With PBE, we obtain for a neutral O vacancy (3-fold site) in Zr3GeO8 (I-42m) (24-atom cell, from the pure elements) a formation enthalpy of 5.9 eV.

Calculations on a neutral vacant Mg site (Va_Mg) (site 3 of 3) in Mg6ZnO7 (C2/m, #12) (42-atom cell, chemical potentials of the pure elements) with r2SCAN (remark: doubtful: it includes the strain energy of another functional's geometry) yield a formation enthalpy of 8.4 eV.

Calculations on a neutral native Sb interstitial (Sb_i) in In4PAs2Sb (Pm, #6) (32-atom cell, chemical potentials of the pure elements) with MACE-MPA-0 (machine-learned potential) yield a formation enthalpy of 2.3 eV.

Calculations on a neutral O interstitial (O_i) in AuCrS2 (R-3m, #166) (28-atom cell, chemical potentials of the pure elements) with PBE yield a formation enthalpy of 1.0 eV.

Calculations on a neutral vacant O site (Va_O) in MgZnO2 (R-3m, #166) (28-atom cell, chemical potentials of the pure elements) with SevenNet-0 (machine-learned potential) yield a formation enthalpy of 5.7 eV.

Calculations on a neutral H interstitial in WMoC (I-4m2) (30-atom cell, from the pure elements) with PET-OMAD-S (machine-learned potential) yield a formation enthalpy of -0.1 eV.

Calculations on a neutral vacancy (Va_Ag) (site 1 of 2) in 4H-metallic silver (P6_3/mmc, #194) (36-atom cell, chemical potentials of the pure elements) with PBEsol (remark: doubtful) yield a formation enthalpy of 1.0 eV.

Calculations on a neutral vacant Cd site (Va_Cd) in Cd2ZnS2Se (I-4m2, #119) (30-atom cell, chemical potentials of the pure elements) with LDA yield a formation enthalpy of 3.1 eV.

With PBE, we obtain for a neutral vacant Ge site (Va_Ge) (next to 3 Ge and 1 Si) in Ge5Si (Cm, #8) (30-atom cell, Si-rich growth conditions) a formation enthalpy of 2.7 eV.

With PBE+D3, we obtain for a neutral S antisite on the Sb site (S_Sb) (3-fold site) in diantimony trisulfide (C2/m, #12) (30-atom cell, Sb-rich growth conditions) (remark: doubtful: it includes the strain energy of another functional's geometry) a formation enthalpy of 1.8 eV.

Calculations on a neutral native Al interstitial (Al_i) in Al10Sb5PAs4 (P1, #1) (40-atom cell, chemical potentials of the pure elements) with PBEsol yield a formation enthalpy of 2.1 eV.

With r2SCAN, we obtain for a neutral vacant Te site (Va_Te) (site 1 of 6) in MgZn2Te3 (Cm, #8) (36-atom cell, chemical potentials of the pure elements) a formation enthalpy of 3.5 eV.

With SevenNet-0 (machine-learned potential), we obtain for a neutral F interstitial (F_i) in Hf3TiO8 (I-42m, #121) (24-atom cell, chemical potentials of the pure elements) a formation enthalpy of 0.5 eV.

Calculations on a neutral vacant Si site (Va_Si) (next to 2 Mo, 4 Si and 2 Ti) in Ti3MoSi8 (Imm2, #44) (36-atom cell, chemical potentials of the pure elements) with PET-OMat-S (machine-learned potential) yield a formation enthalpy of 0.7 eV.

Calculations on a neutral native Se interstitial (Se_i) in B3 beryllium selenide (54-atom cell, Se-rich growth conditions) with optB86b-vdW (remark: doubtful: it includes the strain energy of another functional's geometry) yield a formation enthalpy of 4.8 eV.

With PBEsol, we obtain for a neutral C antisite on the N site (C_N) in Hf2CN (R-3m, #166) (28-atom cell, chemical potentials of the pure elements) a formation enthalpy of 1.9 eV.

With PBE, we obtain for a neutral vacant Sn site (Va_Sn) (site 2 of 2) in CuSn3O4 (Pmm2, #25) (32-atom cell, chemical potentials of the pure elements) (remark: doubtful: it includes the strain energy of another functional's geometry) a formation enthalpy of 2.6 eV.

With PBEsol, we obtain for a neutral vacant Ge site (Va_Ge) (site 1 of 6) in SnSiGe2 (Pm, #6) (24-atom cell, chemical potentials of the pure elements) (remark: doubtful: it includes the strain energy of another functional's geometry) a formation enthalpy of 0.8 eV.

Calculations on a neutral P vacancy in zinc-blende InP (F-43m) (32-atom cell, In-rich) with PBE yield a formation enthalpy of 2.2 eV.

Calculations on a neutral Lu interstitial in LuSc2F9 (Cmmm) (24-atom cell, from the pure elements) with r2SCAN yield a formation enthalpy of 1.9 eV.

With PBEsol, we obtain for a neutral O interstitial (O_i) in Al2PAs (P-4m2, #115) (32-atom cell, chemical potentials of the pure elements) a formation enthalpy of -2.0 eV.

With PBEsol, we obtain for a neutral native Ag interstitial (Ag_i) in AgAl (R-3m, #166) (32-atom cell, Ag-rich growth conditions) a formation enthalpy of 2.6 eV.

Calculations on a neutral Si antisite on the Ge site (Si_Ge) in GeSi7 (R3, #146) (32-atom cell, Si-rich growth conditions) with vdW-DF-C09 (remark: doubtful: it includes the strain energy of another functional's geometry) yield a formation enthalpy of 0.9 eV.

Calculations on a neutral Cu vacancy in Cu2H (C2/m) (36-atom cell, H-rich) with r²SCAN+D3(BJ)-ATM (remark: doubtful: it includes the strain energy of another functional's geometry) yield a formation enthalpy of 0.7 eV.